At the PBE0-D3(BJ)//ωB97X-D3(BJ) level, gaseous TaCl2I (name: dichloroiodotantalum) (remark: not checked against measurements; a ground state's spin is unsure; probably a little low, as the bonds to iodine come out too short) shows a vertical electron affinity (VEA) of 1.41 eV.